Within PBE, Mg3ZnO4 [Pmm2] ((010) plane strained biaxially by -0.75%) is found to have a theoretical band-gap energy of 1.99 eV.